Calculated properties

BEEF-vdW predicts that Mo2IrRh (space group P4/mmm) has an average volume per atom of 15.0 Å3/atom. HISS predicts that B2NP (space group R3m) (+0.75% biaxial strain in the (0001) plane) has an average volume per atom of 8.7 Å3/atom.